First-principles data

dihafnium sulfide [P6<sub>3</sub>/mmc], (10-10) facet, 5.8 Å thick film | GGA-PBE | work function 3.48 eV
ordered HfMo<sub>0.5</sub>W<sub>0.5</sub>O<sub>5</sub> [Cm], Nb-for-Hf substitution (site 2 of 2), on 1 of 4 sublattice sites | r²SCAN | density of states within about 0.4 eV of the Fermi level 0.053 states/eV per atom
BaCuRuAs<sub>2</sub> [I-4m2] | r2SCAN+rVV10 | density of states within about 0.2 eV of the Fermi level 0.689 states/eV per atom
TiCrB4 [P6/mmm], Mg substituting for Ti, 1 in 4 | GGA-PBEsol | substitution energy 3.19 eV
In4AsPSb2 [Pm] | GGA-PBEsol | energy of formation -0.12 eV/atom
r-TiAl<sub>2</sub>, (001) facet, 6.0 Å thick film | r²SCAN | work function 4.35 eV
Cu<sub>2</sub>GeSe<sub>4</sub> [I-42m], (101) facet, 4.8 Å thick film | PET-OMat-S (machine-learned potential) | surface energy 0.25 J/m2
ordered ReSi<sub>0.5</sub>Ge<sub>0.5</sub> [P2<sub>1</sub>] | GGA-PBEsol | density of states within about 0.2 eV of the Fermi level 0.711 states/eV per atom
NiAs-type NiTe [P63/mmc], neutral Ni vacancy, 32-atom cell, Ni-rich | PET-OMat-S (machine-learned potential) | defect formation energy 0.03 eV
nevskite (bismuth monoselenide), neutral Se antisite on the Bi site (site 3 of 3), Bi-rich case, periodic cell with 36 atoms | DFT-LDA (remark: doubtful: it includes the strain energy of another functional's geometry) | defect formation energy 2.36 eV
Ba<sub>3</sub>N [P-31m], neutral Ba monovacancy, Ba-rich case, periodic cell with 24 atoms | AM05 (remark: doubtful: it includes the strain energy of another functional's geometry) | defect formation energy 1.73 eV
B27 titanium monosilicide, (010) facet, 3.6 Å thick film | DFT-LDA (remark: doubtful: it includes the strain energy of another functional's geometry) | surface energy 2.30 J/m2
BiSb<sub>3</sub>Se<sub>2</sub>Te<sub>4</sub>, atomically thin sheet | HSE06@PBE | electron affinity 4.13 eV
LaPd<sub>2</sub>In [P6<sub>3</sub>/mmc], (10-10) facet, 4.0 Å thick film | GGA-PBEsol | work function 3.27 eV
WMoTe4 [Pmma] | rev-vdW-DF2 (remark: doubtful) | mean electron mass 0.49 m_e
PdAuSn<sub>2</sub> [P-3m1], (11-20) facet, 8.5 Å thick film | GGA-PBEsol | density of states within about 0.2 eV of the Fermi level 0.648 states/eV per atom
TaVO<sub>5</sub> [P2<sub>1</sub>/m], (010) facet, 9.4 Å thick film | HSE | ionization energy 7.49 eV
TaNbVN<sub>3</sub> [P3m1], Na-for-Ta substitution, on 1 of 4 sublattice sites | revTPSS (remark: doubtful: it includes the strain energy of another functional's geometry) | substitution energy 4.47 eV
ordered Ge<sub>0.5</sub>Si<sub>0.5</sub>CrTe<sub>3</sub> [R3], atomically thin sheet, number of layers: 1 | PBE+D3(BJ) | largest spin moment on one atom 3.026 μB
Al<sub>3</sub>NPAs [P3m1] | r²SCAN | volume 17.6 Å³/atom
AuCuSn<sub>8</sub> [C222], (100) facet, 10.0 Å thick film | GGA-PBE | work function 4.22 eV
ordered AlP<sub>0.25</sub>Sb<sub>0.25</sub>As<sub>0.5</sub> [I-4] | PBE+D3(BJ) | computed band gap 1.07 eV
Na<sub>4</sub>ClF<sub>3</sub> [Pm-3m] | MACE-MPA-0 (machine-learned potential) | shear modulus (Hill average) 18.75 GPa | Young's modulus (Hill average) 47.83 GPa | Poisson's ratio (Hill average) 0.275 | longitudinal speed of sound in a polycrystal 5.113 km/s | transverse speed of sound in a polycrystal 2.847 km/s | elastic Debye temperature 370.4 K
ordered BiOBr<sub>0.5</sub>Cl<sub>0.5</sub> [Imma] | PBE+D3(BJ) | energy of formation -1.35 eV/atom